- gas-phase reaction HfI3 → HfI2 + I: r2SCAN+rVV10//PBE0-D3(BJ) (remark: not checked against measurements) reaction enthalpy at 298 K 368.8 kJ/mol
- Cl-for-O substitution in amorphous In-Ga oxide with 1 In to every 2 Ga, oxygen position formerly bound to one gallium (1.82 Å) and two indium atoms (2.10, 2.21 Å): DD-PBE0 (remark: a learned potential made the glass; not checked against measurements; one site in one model) Fermi level, counted upwards from the conduction band minimum, at which the ion takes two electrons and parts into a neutral O vacancy and a distant ion (charge +1) 0.30 eV